Computed values

When CdTe (zinc blende, F-43m) is measured, the electron affinity is 4.3 eV. vdW-DF-cx gives cadmium telluride(101) (space group #136) (11.9-Å-thick slab) an electron affinity (EA) of 3.80 eV.
DD-PBE0 gives a neutral K-on-Ag antisite defect in KMgAgSe2 (space group #67) (30-atom host supercell) a calculated largest energy gap near the Fermi level of 3.090 eV and a calculated E_LUMO − E_HOMO of 3.090 eV.